Within r2SCAN meta-GGA, an O atom (bonded to 2 In and 2 Ga; 3.69 Å from the defect) at an O vacancy holding one H (charge -1; as H on metal; the missing O was bonded to 2 In and 2 Ga; nearest metals Ga at 1.9 Å, In at 2.1 Å, In at 2.2 Å, Ga at 2.3 Å and Ga at 3.6 Å) in a-InGaO (In:Ga = 1:1) (remark: not checked against measurements; a learned potential made the glass; metals trap two of the electrons, and in HSE06 such forms are almost never as stable as charge +1; without the cell's charged background, about 0.2 eV higher per unit of positive charge; with the core hole its sign may differ) is found to have an O 1s XPS binding energy shift (initial-state approximation) referenced to the mean of all O sites in the defect-free film of -0.21 eV and an O 1s BE shift (initial state only, same atom, defective minus pristine) of -0.11 eV.
An O atom (bonded to 1 In, 2 Ga and 1 Zn; 3.06 Å from the defect) at interstitial H (charge -1; as H on metal; nearest metals Zn at 1.7 Å, Zn at 1.7 Å, Ga at 2.6 Å, Ga at 3.1 Å and In at 3.3 Å) in amorphous indium gallium zinc oxide with an atomic ratio of In:Ga:Zn = 1:4:1 was studied in r2SCAN meta-GGA (remark: not checked against measurements; a learned potential made the glass; usually not the lowest form at this charge; without the cell's charged background, about 0.2 eV higher per unit of positive charge; with the core hole its sign may differ), where its O 1s XPS binding energy shift (initial-state approximation) referenced to the mean of all O sites in the defect-free film equals 0.37 eV and its O 1s BE shift (initial state only, same atom, defective minus pristine) equals -0.10 eV.